Q: What does DFT-HSE06 give for C on B's site next to Si on B's site in BN (F-43m) (charge +1, spin 1/2, about Cs symmetry, nucleus: B with 4 N at 1.55 to 1.60 Å, 2.57 Å from the atom with the most spin, mean of 2 alike) (remark: this charge is never the stable one; in a test radical the isotropic part was over 25% off the all-electron value)?
A: The smallest-magnitude principal value of the ¹¹B hyperfine tensor is 3.21 MHz, the intermediate-magnitude principal value of A(¹¹B) is 3.93 MHz, the ¹¹B principal hyperfine component Azz (largest in magnitude) is 7.22 MHz and the part of the ¹¹B hyperfine constant a_iso due to core-electron spin polarization is -0.80 MHz.

Task: estimate the DFT-HSE06 result for a silicon–boron defect pair (SiAl–BAl) in wurtzite AlN (P6₃mc) (charge 0, spin 1/2, about C1 symmetry, nucleus: B with 3 N at 1.59 Å and 1 Al at 2.46 Å, part of the defect and with the most spin) (remark: in a test radical the isotropic part was over 25% off the all-electron value).
Answer: smallest-magnitude principal value of the ¹¹B hyperfine tensor 66.4 MHz, intermediate-magnitude principal value of A(¹¹B) 66.4 MHz, ¹¹B principal hyperfine component Azz (largest in magnitude) 165 MHz and part of the ¹¹B hyperfine constant a_iso due to core-electron spin polarization -44.5 MHz

Q: What does DFT-HSE06 give for an oxygen–boron defect pair (OC–BC) in diamond (C) (charge 0, spin 1/2, about Cs symmetry, nucleus: B with 3 C at 1.56 to 1.58 Å and 1 O at 1.58 Å, part of the defect, 2.81 Å from the atom with the most spin) (remark: in a test radical the isotropic part was over 25% off the all-electron value)?
A: The smallest-magnitude principal value of the ¹¹B hyperfine tensor is -0.69 MHz, the intermediate-magnitude principal value of A(¹¹B) is -1.24 MHz, the ¹¹B principal hyperfine component Azz (largest in magnitude) is 2.59 MHz and the part of the ¹¹B hyperfine constant a_iso due to core-electron spin polarization is -0.05 MHz.

Task: estimate the DFT-HSE06 result for a chlorine–boron defect pair (ClC–BC) in 4H-SiC (4H polytype, charge -1, spin 1/2, on the hexagonal site of C and the quasi-cubic site of C, about C1 symmetry, nucleus: B with 4 Si at 1.86 to 1.93 Å, part of the defect, 5.34 Å from the atom with the most spin) (remark: in a test radical the isotropic part was over 25% off the all-electron value).
Answer: smallest-magnitude principal value of the ¹¹B hyperfine tensor -0.14 MHz, intermediate-magnitude principal value of A(¹¹B) -0.22 MHz, ¹¹B principal hyperfine component Azz (largest in magnitude) 0.46 MHz and part of the ¹¹B hyperfine constant a_iso due to core-electron spin polarization -0.17 MHz